First-principles data

Crystal  Case  Theory  Remark  Mean bond length ⟨r⟩ of the stretching bonds [angstrom]  Bond-parallel Cartesian force constant k_∥ between the two bonded atoms [eV/Å²]
α-cristobalite SiO2(101) surface with 4.9 single silanol groups per nm²  band of the symmetric Si-Cl stretch of Cl bonded to Si (one mode per cell) at the reacting site after the step O-H* + Si(nPr)Cl3 → O-SiCl3* + C3H8, cell area 1.6 nm²  r2SCAN+rVV10  the product may have lower forms  2.025  15.8